vacuum-separated Hf0.5Zr0.5O2 (101) slab containing 5 cation planes and constructed from the tetragonal structure (space group P42/nmc), indexed on a 3.6 × 3.6 × 5.2 Å cell, Hf and Zr in alternate planes, with 1 × (3 O replaced by 2 N) on each face per 45 Å² cell by r2SCAN+rVV10 (remark: not checked against measurements; it may have no barrier to the lower form; only metastable) => ⟨dM–N⟩ for μ_3-N at the higher-E_vac surface 2.11 Å, Bader charge averaged over N atoms bound to 3 cations on the face of higher vacuum level -1.65 e, ⟨dM–N⟩ for μ_4-N at the higher-E_vac surface 2.15 Å, Bader charge averaged over N atoms bound to 4 cations on the face of higher vacuum level -1.70 e, ⟨dM–O⟩ for μ_2-O at the higher-E_vac surface 2.02 Å, Bader charge averaged over O atoms bound to 2 cations on the face of higher vacuum level -1.32 e
free-standing wurtzite (P6_3mc) AlN(11-20) slab with 8 cation layers, unpassivated by r2SCAN+rVV10 (remark: not checked against measurements) => average bond length of 3-fold coordinated surface N 1.81 Å, ⟨q_Bader⟩ of surface N_3c -2.35 e
a free-standing (110) film of 3 cation layers cut from zinc blende (F-43m) GaN, indexed on a 4.5 × 4.5 × 4.5 Å cell, bare by r2SCAN+rVV10 (remark: not checked against measurements) => average bond length of 3-fold coordinated surface N 1.89 Å, ⟨q_Bader⟩ of surface N_3c -1.51 e
unsupported 8-cation-layer slab model of the (0001) surface of α-Al2O3 (corundum, R-3c), indices referred to a 4.8 × 4.8 × 13.0 Å cell, 1 × (2 N substituting for 3 O) per 20 Å² surface cell on each side by r2SCAN+rVV10 (remark: not checked against measurements; it may have no barrier to the lower form; only metastable) => mean bond distance from N to its 3 nearest-neighbor cations at the surface where the vacuum level is lower 1.83 Å, mean net Bader charge of N with 3 nearest-neighbor cations at the face with the lower E_vac -2.36 e, mean bond distance from O to its 3 nearest-neighbor cations at the surface where the vacuum level is lower 1.84 Å, mean net Bader charge of O with 3 nearest-neighbor cations at the face with the lower E_vac -1.67 e